a monoclinic niobium titanium carbide Nb2Ti3C5(100) slab (#12) (8.9 Å film) was studied in r²SCAN+D3(BJ)-ATM, where its density of states within about 0.2 eV of the Fermi level equals 0.319 states/eV per atom.